DFT results

Task: estimate the r2SCAN meta-GGA result for In4 Pd1 Sr1 [Cmcm, No. 63].
Answer: hyperbolic bandwidth 0.00 eV and ⟨ε_2^inter⟩ (800–2500 nm) 46

Task: estimate the r2SCAN meta-GGA result for Bi1 Ga4 In2 [P2/m, No. 10].
Answer: hyperbolic bandwidth 0.00 eV and ⟨ε_2^inter⟩ (800–2500 nm) 83

Task: estimate the r2SCAN meta-GGA result for Lu1 Zn3 [Pnma, No. 62].
Answer: hyperbolic bandwidth 0.00 eV and ⟨ε_2^inter⟩ (800–2500 nm) 39

Task: estimate the r2SCAN meta-GGA result for Hf1 N6 Sc5 [C2/m, No. 12].
Answer: hyperbolic bandwidth 0.00 eV and ⟨ε_2^inter⟩ (800–2500 nm) 0.23

Task: estimate the r2SCAN meta-GGA result for Pt2PdSn [P4/mmm].
Answer: hyperbolic bandwidth 0.00 eV and ⟨ε_2^inter⟩ (800–2500 nm) 28

Q: What does r2SCAN meta-GGA give for Al1 Cu1 Sr1 Zn1 [R3m, No. 160]?
A: The hyperbolic bandwidth is 0.00 eV and the ⟨ε_2^inter⟩ (800–2500 nm) is 20.

Q: What does r2SCAN+rVV10 give for Ba4 Bi1 Br3 [Cmmm, No. 65]?
A: The hyperbolic bandwidth is 0.00 eV and the ⟨ε_2^inter⟩ (800–2500 nm) is 2.9.

Task: estimate the r2SCAN meta-GGA result for BaPdZn2 [Cmcm].
Answer: hyperbolic bandwidth 0.00 eV and ⟨ε_2^inter⟩ (800–2500 nm) 32

Task: estimate the r2SCAN meta-GGA result for Ba2 In3 Pt1 [Cm, No. 8].
Answer: hyperbolic bandwidth 0.00 eV and ⟨ε_2^inter⟩ (800–2500 nm) 39

Q: What does r2SCAN meta-GGA give for Rh3 Sc4 [R-3m, No. 166]?
A: The hyperbolic bandwidth is 0.00 eV and the ⟨ε_2^inter⟩ (800–2500 nm) is 35.

Q: What does r2SCAN meta-GGA give for Ge1 Zr2 [I4/mmm, No. 139]?
A: The hyperbolic bandwidth is 0.00 eV and the ⟨ε_2^inter⟩ (800–2500 nm) is 33.

Q: What does r2SCAN meta-GGA give for Ag4 Ga5 Mg2 [Immm, No. 71]?
A: The hyperbolic bandwidth is 0.00 eV and the ⟨ε_2^inter⟩ (800–2500 nm) is 58.

Q: What does r2SCAN meta-GGA give for TaNbW [Cmcm]?
A: The hyperbolic bandwidth is 0.00 eV and the ⟨ε_2^inter⟩ (800–2500 nm) is 29.

Q: What does r2SCAN meta-GGA give for Ba1 In4 Rh1 [Cmcm, No. 63]?
A: The hyperbolic bandwidth is 0.00 eV and the ⟨ε_2^inter⟩ (800–2500 nm) is 49.

Task: estimate the r2SCAN meta-GGA result for Al1 Sn1 Zn11 [C2/m, No. 12].
Answer: hyperbolic bandwidth 0.00 eV and ⟨ε_2^inter⟩ (800–2500 nm) 129

Task: estimate the r2SCAN meta-GGA result for Al7 Ca3 Cu2 [R-3m, No. 166].
Answer: hyperbolic bandwidth 0.00 eV and ⟨ε_2^inter⟩ (800–2500 nm) 39